| Compound | Space group | Case | Theory | Remark | Result |
|---|---|---|---|---|---|
| ZrCu2Ga | P63/mmc | on the lattice of ZrCu2Sn | r²SCAN+SOC | - | N(E) within ~0.2 eV of EF 0.499 states/eV per atom |
| trigonal Al1 As2 Ba1 O8 | No. 164 | - | MACE-MPA-0 (machine-learned potential) | - | mean atomic volume 15.7 Å3/atom |
| monoclinic Fe1 La2 Ru2 Si6 Y1 | No. 5 | - | SG4 | - | calculated energy gap 0.00 eV |
| hexagonal ScTe (scandium monotelluride) | No. 194 | +1.6% biaxial strain in the (0001) plane, other dimensions held | TM | - | N(E) within ~0.2 eV of EF 0.570 states/eV per atom; strain energy 5.116 meV atom⁻¹; avg. in-plane stress (+ = tension) 2.243 GPa |
| monoclinic Ag2 Cd1 Ge1 Se2 Te2 | No. 5 | +0.75% biaxial strain in the (100) plane | PET-OMAD-S (machine-learned potential) | without LO-TO splitting | highest optical phonon frequency at Γ 245 1/cm |
| trigonal N5 Ta2 V2 Zr1 | No. 156 | - | AM05 | - | N(E) within ~0.2 eV of EF 0.251 states/eV per atom |
| orthorhombic Pb2 S1 Se1 Sn1 Te1 | No. 44 | - | r2SCAN meta-GGA | - | lowest q = 0 optical phonon frequency ν_opt (minus sign if imaginary) -67.55 1/cm |
| AlB2PAs2 | Imm2 | at 10 GPa | HSE06 hybrid DFT | - | calculated lowest direct bandgap 1.898 eV |
| orthorhombic ordered InP0.5As0.5 | No. 26 | - | B3PW91 | - | calculated lowest direct bandgap 1.184 eV |
| MgGeSe2 | P-3m1 | - | optB88-vdW | - | hole effective mass (harmonic mean over directions) 0.572 m_0; Hill shear modulus 34.00 GPa; aggregate Young's modulus Y (VRH) 84.92 GPa; stiffness matrix element C11 96.63 GPa; stiffness matrix element C12 34.81 GPa |
| Cu2OSe | Cc | - | BEEF-vdW | - | N(E) within ~0.2 eV of EF 0.875 states/eV per atom |
| cubic F6 In1 La1 | No. 225 | +2% biaxial strain in the (001) plane, other dimensions held | WC | - | strain energy 9.988 meV atom⁻¹; avg. in-plane stress (+ = tension) 3.621 GPa |
| Ba2Ag3Ga | Pmm2 | - | r2SCAN meta-GGA | - | lowest q = 0 optical phonon frequency ν_opt (minus sign if imaginary) 60.24 1/cm |
| tetragonal Cu1 Ir2 Zn5 | No. 139 | on the lattice of Ni2CuZn5 | SG4 | - | N(E) within ~0.2 eV of EF 0.383 states/eV per atom |
| TaMo3Se7Te | P3m1 | - | HSE06+D3(BJ) | - | stiffness matrix element C33 91.89 GPa; stiffness matrix element C44 29.17 GPa; Hill-averaged Poisson ratio 0.204 |
| orthorhombic Mn1 Pd2 | No. 71 | - | MACE-MPA-0 (machine-learned potential) | not the ground state | mean atomic volume 15.4 Å3/atom |